Formula, Case, Functional, Remark, Initial-state O 1s binding-energy shift (relative to its element's mean in the defect-free film) [eV], Initial-state O 1s binding-energy shift (relative to the same atom without the defect) [eV]
amorphous oxide with a metal composition of In:Ga:Zn = 1:3:6, "O atom (bonded to 2 Ga; to 2 Ga and 1 Zn without the defect; 2.51 Å from the defect) at an O vacancy (charge +2; the missing O was bonded to 2 Ga and 1 Zn; nearest metals Ga at 1.8 Å, Zn at 1.9 Å, Ga at 2.7 Å, In at 3.1 Å and Zn at 3.1 Å)", r2SCAN meta-GGA, "not checked against measurements; a learned potential made the glass; without the cell's charged background, about 0.2 eV higher per unit of positive charge; with the core hole its sign may differ", -0.13, -0.36
amorphous oxide with a metal composition of In:Ga:Zn = 4:1:1, "O atom (bonded to 2 In and 1 Zn; 2.66 Å from the defect) at an O vacancy holding one H (charge -1; as H on metal; the missing O was bonded to 3 In; nearest metals In at 2.0 Å, In at 2.1 Å, In at 2.3 Å, In at 3.1 Å and In at 3.3 Å)", r2SCAN meta-GGA, "not checked against measurements; a learned potential made the glass; metals trap two of the electrons, and in HSE06 such forms are almost never as stable as charge +1; includes a lasting rearrangement of the glass; without the cell's charged background, about 0.2 eV higher per unit of positive charge; with the core hole its sign may differ", -0.02, 0.00
amorphous indium gallium oxide with an atomic In:Ga ratio of 1:5, "O atom (bonded to 1 In and 2 Ga; 2.96 Å from the defect) at an O vacancy (charge +2; the missing O was bonded to 3 Ga; nearest metals Ga at 2.1 Å, Ga at 2.4 Å, Ga at 3.0 Å, Ga at 3.1 Å and Ga at 3.6 Å)", r2SCAN meta-GGA, "not checked against measurements; a learned potential made the glass; includes a lasting rearrangement of the glass; without the cell's charged background, about 0.2 eV higher per unit of positive charge; with the core hole its sign may differ", 0.13, -0.05
amorphous oxide with a metal composition of In:Ga:Zn = 2:3:1, "O atom (bonded to 2 In and 1 Ga; 2.94 Å from the defect) at an O vacancy holding two H (charge +2; as one H on metal and a hydroxyl; the missing O was bonded to 2 In and 2 Ga; nearest metals Ga at 1.9 Å, Ga at 2.4 Å, In at 2.5 Å, In at 3.0 Å and In at 3.4 Å)", r2SCAN meta-GGA, "not checked against measurements; a learned potential made the glass; without the cell's charged background, about 0.2 eV higher per unit of positive charge; with the core hole its sign may differ", 0.41, 0.11